Computed values

Within PBEsol, monoclinic GaAlP2 (P2/m) is found to have a min. optical phonon freq. at Γ (imag. as negative) of 70.63 1/cm, an isotropic average of the lattice thermal conductivity tensor at 300 K of 30.54 W/(m·K) and an orientation-averaged phonon thermal conductivity at 300 K for isotopically pure material of 31.16 W/(m·K). orthorhombic FeSbAs (Pmn21) was studied in PBEsol, where its min. optical phonon freq. at Γ (imag. as negative) equals 95.04 1/cm. Within HSE06, Li2MgH4 (I4/mmm) is found to have a min. optical phonon freq. at Γ (imag. as negative) of -331.3 1/cm. Within PBEsol, rhombohedral HgZn4Te5 (R3m) (+1.5% strain applied along the [1-100] axis) is found to have a min. optical phonon freq. at Γ (imag. as negative) of 20.71 1/cm. rhombohedral Ge3Sn6C (R3m) was studied in PBEsol, where its min. optical phonon freq. at Γ (imag. as negative) equals 26.01 1/cm. orthorhombic Sb2Se3 (Pnma) (-3% biaxial strain in the (100) plane, other dimensions held) was studied in PET-OMat-S+D3(BJ) (machine-learned potential), where its min. optical phonon freq. at Γ (imag. as negative) equals 25.62 1/cm. monoclinic In2Ga2AsSb3 (Cm) (3 GPa) was studied in r2SCAN, where its min. optical phonon freq. at Γ (imag. as negative) equals 35.70 1/cm. Within PET-MAD-S 1.6+D3(BJ) (machine-learned potential), tetragonal Bi2OS2 (P4/nmm) (+3% equibiaxial strain in (001)) is found to have a min. optical phonon freq. at Γ (imag. as negative) of -64.11 1/cm. SrNiSn2Si (I4mm) was studied in HSE06, where its min. optical phonon freq. at Γ (imag. as negative) equals 99.86 1/cm. Within PBEsol, tetragonal Pd4S (tetrapalladium sulfide) (P-421c) (+1% strain applied along the [110] axis) is found to have a min. optical phonon freq. at Γ (imag. as negative) of 60.46 1/cm. rhombohedral MgSnAsSb (R3m) was studied in PBEsol, where its min. optical phonon freq. at Γ (imag. as negative) equals 42.58 1/cm. monoclinic MgSiP2O8 (C2/m) was studied in PBEsol, where its min. optical phonon freq. at Γ (imag. as negative) equals 139.7 1/cm, its ε_∞ (isotropic average) equals 2.943, its isotropic average of the lattice thermal conductivity tensor at 300 K equals 8.945 W/(m·K), its orientation-averaged phonon thermal conductivity at 300 K for isotopically pure material equals 8.997 W/(m·K) and its isotropically averaged refractive index n(λ → ∞) equals 1.715. tetragonal NiCuIn4 (P4/mmm) (6 GPa) was studied in PET-MAD-S 1.6 (machine-learned potential), where its min. optical phonon freq. at Γ (imag. as negative) equals 82.60 1/cm. Pb2Fe2OS2F2 (I4/mmm) was studied in r2SCAN, where its min. optical phonon freq. at Γ (imag. as negative) equals 40.89 1/cm. Within PBEsol, cubic LaYRu4 (F-43m) is found to have a min. optical phonon freq. at Γ (imag. as negative) of -46.87 1/cm. Sr2CAs2ClBr (Cm) was studied in HSE06, where its min. optical phonon freq. at Γ (imag. as negative) equals 34.02 1/cm.